Simulation summary

Compound, Method, Remark, Magnetic moment per atom [μB per atom]
T′-Pr2CuO4, GGA-PBE, 4f moments left out, 0.00